{"compound": "amorphous In-Ga oxide (In:Ga = 2:1)", "system": "Ga atom (bonded to 4 O; 3.52 Å from the defect) at an O vacancy holding one H (charge -1; as H on metal; the missing O was bonded to 1 In and 2 Ga; nearest metals In at 1.5 Å, Ga at 2.1 Å, Ga at 2.1 Å, In at 3.2 Å and Ga at 3.4 Å)", "method": "r²SCAN", "remark": "not checked against measurements; a learned potential made the glass; the structure isn't a minimum in HSE06; it may ionize in a larger cell; metals trap two of the electrons, and in HSE06 such forms are almost never as stable as charge +1; without the cell's charged background, about 0.2 eV higher per unit of positive charge; with the core hole its sign may differ", "initial-state Ga 1s binding-energy shift (relative to its element's mean in the defect-free film) [eV]": 0.12, "initial-state Ga 1s binding-energy shift (relative to the same atom without the defect) [eV]": -0.27}